First-principles data

B2 Co1 Mn4 Si1 [No. 140]; DFT (r2SCAN); magnetic moment 1.5 μB per atom
Ti7Mn8Ga [R3m]; DFT (r2SCAN); magnetic moment 0.5 μB per atom
Mn1 O5 Sc1 Ti1 [No. 11]; r2SCAN+U (remark: the magnetic order is undecided); magnetic moment 0.5 μB per atom
In1 N6 Ta3 [No. 12]; DFT (r2SCAN); magnetic moment 0.0 μB per atom
InThMo2N5 [P2]; DFT (r2SCAN); magnetic moment 0.0 μB per atom
F2 S1 Sn1 [No. 119]; r2SCAN+rVV10; magnetic moment 0.0 μB per atom
N4 Nb1 Ti4 [No. 87]; DFT (r2SCAN); magnetic moment 0.0 μB per atom
Au2 Cs2 Sn1 [No. 131]; DFT (r2SCAN); magnetic moment 0.0 μB per atom
Cu7MgRh6O14 [R-3]; DFT (r2SCAN); magnetic moment 0.0 μB per atom
AgTiVO5 [Pna21]; DFT (r2SCAN); magnetic moment 0.0 μB per atom
Al1 La1 [No. 221]; DFT (r2SCAN); magnetic moment 0.0 μB per atom
Cu2Mo2O5 [P-1]; DFT (r2SCAN); magnetic moment 0.0 μB per atom
Ba2 Cr1 H12 Mn1 Ru2 [No. 7]; r2SCANh (remark: the magnetic order is undecided); magnetic moment 0.0 μB per atom
Mg1 Sb2 Sn1 [No. 33]; r2SCAN+rVV10; magnetic moment 0.0 μB per atom
CoNi2Cu2 [R-3m]; DFT (r2SCAN) (remark: the magnetic order is undecided); magnetic moment 0.0 μB per atom
Co2 Cu2 Pd12 S7 [No. 215]; DFT (r2SCAN) (remark: the magnetic order is undecided); magnetic moment 0.0 μB per atom
Heusler LuCo2Sn; DFT (r2SCAN); magnetic moment 0.0 μB per atom
Cu2 Mo1 Te5 [No. 3]; r2SCAN+rVV10; magnetic moment 0.0 μB per atom
Cr1 O6 Rh3 [No. 14]; r2SCAN+U; magnetic moment 0.0 μB per atom
Ge1 Ru3 [No. 62]; DFT (r2SCAN); magnetic moment 0.0 μB per atom
CaCuNiTe3 [P1]; DFT (r2SCAN); magnetic moment 0.0 μB per atom
Cu1 O6 V2 Zn1 [No. 2]; r2SCAN+U (remark: the magnetic order is undecided); magnetic moment 0.0 μB per atom
Fr3 Sb1 Te4 [No. 217]; r2SCAN+rVV10; magnetic moment 0.0 μB per atom
Br1 F2 In1 [No. 63]; r2SCAN+rVV10; magnetic moment 0.0 μB per atom
Mg1 O3 Se1 [No. 62]; r2SCAN+rVV10; magnetic moment 0.0 μB per atom
Be1 Te1 [No. 136]; r2SCAN+rVV10; magnetic moment 0.0 μB per atom
La6 Nb1 Ni1 [No. 129]; DFT (r2SCAN); magnetic moment 0.0 μB per atom
B1 Sc1 [No. 156]; DFT (r2SCAN) (remark: the magnetic order is undecided); magnetic moment 0.0 μB per atom
Sc3Rh4Zn5 [P-3m1]; DFT (r2SCAN); magnetic moment 0.0 μB per atom
In2 Pd1 Se4 [No. 139]; r2SCAN+rVV10; magnetic moment 0.0 μB per atom
Cu1 Pd4 V2 [No. 71]; DFT (r2SCAN); magnetic moment 0.0 μB per atom
Y3Al3V2O12 [Ia-3d]; r2SCAN+U (remark: the magnetic order is undecided); magnetic moment 0.2 μB per atom